{"formula": "ScCoTe", "sg": "P-43m", "xc": "SevenNet-l3i5 (machine-learned potential)", "atomic volume [A^3/atom]": 19.6}
{"formula": "Na2LiAg2F5", "sg": "Imm2", "xc": "DFT-PBE", "a [Å]": 3.231, "b [Å]": 4.825, "lattice parameter c [Å]": 17.28, "ρ_calc [g cm⁻³]": 4.484, "mean nearest-neighbour (NN) spacing [Å]": 2.284, "min. F–1NN distance [Å]": 2.038}
{"formula": "ordered Hf0.25Zr0.5Ti0.25O2", "sg": "I-4", "case": "+2% uniaxial deformation along [001]", "xc": "DFT-PBE", "directional harmonic mean hole mass ⟨1/m_h*⟩⁻¹ [m_0]": 1.591}
{"formula": "InGaN2", "sg": "Pmc21", "case": "+1.5% uniaxial strain along [010], other dimensions held", "xc": "DFT-PBEsol", "wavenumber of the lowest-lying optical phonon at the Brillouin zone centre (negative if imaginary) [cm^-1]": 87.86}
{"formula": "orthorhombic Ag2SO4", "case": "under biaxial strain of -1% in the (100) plane", "xc": "HSE06@PBE", "calculated min. direct gap [eV]": 3.261}
{"formula": "FeCoB2", "sg": "P21/m", "case": "+2.4% biaxial strain in the (010) plane", "xc": "DFT-PBEsol", "atomic volume [A^3/atom]": 7.8}
{"formula": "HoPtBi", "sg": "P42/mmc", "xc": "DFT-PBEsol", "a [Å]": 4.643, "lattice parameter c [Å]": 7.093, "ρ_calc [g cm⁻³]": 12.36, "mean nearest-neighbour (NN) spacing [Å]": 2.921}
{"formula": "Ba3Zr2O7", "sg": "I4/mmm", "case": "+1.5% shear strain between [110] and [001]", "xc": "PET-OMAD-S (machine-learned potential)", "strain-induced change in total energy [meV/atom]": 0.616, "shear stress component [GPa]": 0.830}
{"formula": "ordered Ge2.5Si0.5N4", "sg": "F-43m", "case": "under biaxial strain of -1% in the (001) plane", "xc": "PET-OMat-S (machine-learned potential)", "strain-induced change in total energy [meV/atom]": 2.640, "average in-plane stress (σ_xx + σ_yy)/2 (tensile > 0) [GPa]": -4.302}
{"formula": "Sr2ScNbO6", "sg": "P4/mmm", "xc": "MACE-MPA-0 (machine-learned potential)", "atomic volume [A^3/atom]": 13.8}
{"formula": "Ni3Ga4", "sg": "C2/m", "xc": "DFT-PBEsol", "density of states within about 0.2 eV of the Fermi energy [states/eV per atom]": 0.460}
{"formula": "PbSi3C2Ge2", "sg": "P3m1", "case": "at 2 GPa", "xc": "DFT (LDA)", "remark": "doubtful: the k-mesh, or the interpolation on it, may be too coarse", "density of states within about 0.2 eV of the Fermi energy [states/eV per atom]": 0.172}